{"compound": "Be diffusion in a-SiO2 via O–Ge–O (Ge at the Si⁴⁺ position, model E, around site 141, ∠Si–O–Si = 164° and 120°)", "method": "r²SCAN (VASP, relaxed, arrangements: 3)", "formation energy relative to the atom in crystalline Si [eV]": -0.85}
{"compound": "a-Ti0.50Si0.50/Si interface model 1 with As_Si in plane 2 (site 1, 4 Si in the first shell)", "method": "DFT (r2SCAN)", "volume added by the dopant [Å³]": 3.67, "energy left once the dopant is taken out [eV]": 0.00071, "volume change left once the dopant is taken out, in size [Å³]": 0.15}
{"compound": "(11-23) GB in Ru (configuration 2) with interstitial S at site 1", "method": "LDA (SIESTA, on a learned potential's structure, single-ζ, mesh ang: 45, transmission mesh ang: 260)", "specific resistance [fΩ m²]": 0.658}
{"compound": "oxygen on a monolayer of Rh on Ru on Ag(111) at +1.6% strain", "method": "the mean of r²SCAN and BEEF-vdW", "O adsorption energy at 1/4 ML [eV]": -2.11, "O adsorption energy from 1/4 to 1/2 ML [eV]": -1.94, "O adsorption energy from 1/2 to 1 ML [eV]": -0.9, "change in work function at 1/4 ML [eV]": 0.86, "upright O vibration at 1/4 ML [cm⁻¹]": 414, "energy of swapping the top two layers under oxygen [eV/atom]": 0.22}
{"compound": "boron impurity occupying germanium site 3 in plane 3, surrounded by 2 Ge and 2 Si, at an amorphous Ti0.50(Si,Ge)0.50 contact on Si0.5Ge0.5 (sample 1)", "method": "DFT (r2SCAN)", "volume added by the dopant [Å³]": -11.8, "energy left once the dopant is taken out [eV]": 0.00080, "volume change left once the dopant is taken out, in size [Å³]": 0.088}
{"compound": "a (10-11) grain boundary in Ru with C in hole 3, in a 2-fold cell", "method": "r²SCAN (VASP, on a learned potential's structure, coarse mesh)", "segregation energy per defect [eV]": -0.24, "boundary energy [J/m²]": 0.44}
{"compound": "insertion of SiH(SiH3) into the H3Si–PH2 bond", "method": "CCSD(T) (Psi4, basis: cc-pV(T+d)Z)", "insertion barrier [kJ/mol]": -21.90}
{"compound": "a-Ti0.62(Si,Ge)0.38/Si0.5Ge0.5 contact sample #3 with Si-site Ga (plane 1, site #1, neighbors 3 × Ti, 2 × Ge, 1 × Si)", "method": "r²SCAN (VASP, relaxed, k points: 4)", "segregation energy from the bulk [eV]": -0.63, "shift of the electron barrier [eV]": -0.038, "volume added by the dopant [Å³]": 2.99}